Simulation summary

compound, case, functional, remark, "segregation energy at the most stable site, relative to a substitutional site in bulk W (negative = favorable segregation) [eV]"
Cu-doped Σ3 (111)[1-10] symmetric tilt grain boundary in bcc W, Γ = 1/0.70 atoms/nm², r²SCAN, this method missed its lab check, -1.49
Ta at the coincidence interface of W(001) with TiN(001), "one solute atom per 0.80 nm², matched at 8:9 surface cells, rotated by 45°, TiN strained by -0.2% and -0.2%", r²SCAN, "not checked against measurements; an idealized interface, with no sites tried inside the TiN", -0.11